DFT results

formula; symmetry; system; observed; theory; remark; result
monoclinic ordered Mg0.375Cd0.625S0.75Se0.25; Cm, #8; Mg(i)^{0}, 32-atom cell, from the pure elements; -; DFT-LDA; doubtful: it includes the strain energy of another functional's geometry; formation energy 1.20 eV
monoclinic Hf2Te8TiW; C2/m, #12; -; -; HSE06 hybrid DFT; -; electronic density of states near the Fermi level (within about 0.4 eV) 0.387 states/eV per atom
monoclinic Mo3Se6Te2V; Cm, #8; W(Mo) (next to 6 Se), 1 in 6; -; rVV10; doubtful: it relaxed to a cell whose proportions differ from the given one's by over 8%; electronic density of states near the Fermi level (within about 0.4 eV) 0.502 states/eV per atom
cubic Ba2O6RuTi; Fm-3m, #225; -; -; r2SCAN meta-GGA; -; cell length a 7.993 Å
rhombohedral AlGaS3; R32, #155; V(S)^{0} (site 1 of 2), 70-atom cell; -; HSE12s; -; "calculated largest Eg near the Fermi energy 2.032 eV; calculated E_gap (HOMO-LUMO) 2.032 eV"
tetragonal Ba4O10Sn3; I4/mmm, #139; -; -; HSE06 hybrid DFT; -; "calculated largest Eg near the Fermi energy 3.132 eV; calculated E_gap (HOMO-LUMO) 3.132 eV"
Ti3Ga; Pm-3m; (111) surface, 6.9 Å film; -; r2SCAN+SOC; -; surface energy per unit area 2.06 J/m^2
tetragonal AgSn(110); I4/m, #87; 15.0 Å film; -; HSE06 hybrid DFT; -; work function φ 4.27 eV
tetragonal SeSiTh; I4/mmm, #139; -; -; DFT (PBEsol); doubtful; electronic density of states near the Fermi level (within about 0.4 eV) 0.213 states/eV per atom
4Hb-S2Ta; -; Br(S) (site 1 of 2), 1 in 24; -; r2SCAN+D3(BJ); -; "cell length a 3.352 Å; lattice parameter c 23.90 Å; average bond length at the dopant site (3 nearest neighbors) 2.747 Å; ΔV/V (per-atom volumes) 1.280 %"
orthorhombic Ag5IrSc6; Immm, #71; Mg(Ag) (site 1 of 3), 1 in 10; -; r2SCAN meta-GGA; -; electronic density of states near the Fermi level (within about 0.4 eV) 0.739 states/eV per atom
full-Heusler Co2MnSi; -; -; a = 5.654 Å; r2SCAN meta-GGA; -; cell length a 5.584 Å
Sc4RhZnGa2; R-3m; neutral Zn vacancy, 32-atom cell, from the pure elements; -; HSE06 hybrid DFT; doubtful: it includes the strain energy of another functional's geometry; formation energy 1.35 eV
tetragonal CuTiZr2(110); P4/mmm, #123; 4.3 Å film; -; HSE06 hybrid DFT; -; work function φ 3.96 eV
La2Ir3CoSi4; P-4m2; Ba substituting for La, 1 in 6; -; DFT (PBEsol); doubtful: it relaxed to a cell whose proportions differ from the given one's by over 8%; substitution energy E_sub 1.77 eV
tetragonal O6PbReSrZn; I-4, #82; -; -; DFT (PBEsol); -; magnetic moment per atom 0.10 μB/atom
tetragonal AcAsOZn(101); P4/nmm, #129; 11.3 Å film; -; PET-MAD-S 1.6 (machine-learned potential); -; surface energy per unit area 0.80 J/m^2
hexagonal Mg5Sr; P6/mmm, #191; Pb(Mg) (6-fold site), 6.67% Pb; -; HSE06 hybrid DFT; -; electronic density of states near the Fermi level (within about 0.4 eV) 0.435 states/eV per atom
trigonal NbS; P-3m1, #164; Ag(Nb), 1 in 18; -; r2SCAN meta-GGA; -; substitution energy E_sub 1.63 eV
monoclinic MnTi4Zr; C2/m, #12; Ta(Zr), 25% Ta; -; HISS; -; electronic density of states near the Fermi level (within about 0.4 eV) 0.494 states/eV per atom
orthorhombic AuBa2Cu; Pmc21, #26; Pd(Au), 1 in 8; -; HSE06 hybrid DFT; -; electronic density of states near the Fermi level (within about 0.4 eV) 0.549 states/eV per atom
orthorhombic NbRh; Pmma, #51; Cr(Nb) (site 1 of 2), 1 in 12; -; HSE06 hybrid DFT; -; substitution energy E_sub 0.65 eV
Pd8Au2Te; C2/m; (100) surface, 6.9 Å film; -; r2SCAN meta-GGA; -; electronic density of states near the Fermi level (within about 0.2 eV) 0.725 states/eV per atom
monoclinic BBaNaO3; C2/m, #12; -; -; HSE06 hybrid DFT; -; "calculated largest Eg near the Fermi energy 5.530 eV; calculated E_gap (HOMO-LUMO) 5.530 eV"
Ti4Co3Pd; R-3m; (11-20) surface, 6.3 Å film; -; DFT (PBEsol); -; "electronic density of states near the Fermi level (within about 0.2 eV) 0.853 states/eV per atom; spin polarization around the Fermi energy 0.31 %; maximum site-projected spin moment 0.194 μ_B"
rhombohedral GaO3Sc; R-3, #148; -; -; MACE-MPA-0+D3(BJ) (machine-learned potential); -; cell volume per atom 10.8 Å³ per atom
cubic Cl6Cs2KRh(110); Fm-3m, #225; 11.2 Å film; -; SG4; -; E_vac − E_CBM 3.90 eV
monoclinic Ba2GeO2Te2(010); P21/m, #11; 15.9 Å film; -; r2SCAN meta-GGA; -; valence band maximum below the vacuum level 5.07 eV
hexagonal Ge3NTi5; P63/mcm, #193; V(N)^{0}, 36-atom cell, from the pure elements; -; HSE06 hybrid DFT; doubtful: it includes the strain energy of another functional's geometry; formation energy 2.62 eV
trigonal Ga5InS6; P3m1, #156; -; -; r2SCAN+D3(BJ); -; "cell length a 3.632 Å; lattice parameter c 23.48 Å"
triclinic Cd5HgTe6; P1, #1; V(Te)^{0} (site 2 of 6), 24-atom cell, from the pure elements; -; PBEsol+D3; doubtful: it includes the strain energy of another functional's geometry; formation energy 2.47 eV
tetragonal B2CoFeLa; I-4m2, #119; V(Fe)^{0}, 25-atom cell, from the pure elements; -; r2SCAN+rVV10; -; formation energy 2.59 eV